Computed values

[DFT-HSE06] K2Ba3O4 (R-3m): theoretical min. direct gap = 3.80 eV, theoretical band gap with SOC = 3.52 eV
[DFT-r2SCAN] HfCa6S8 (Fm-3m, no. 225): bulk modulus B0 = 55 GPa